Calculated properties

When magnesium vanadium chloride (MgVCl4) (space group P2/m, monoclinic) is calculated with r²SCAN+U+rVV10, the computed bandgap energy is 3.5 eV.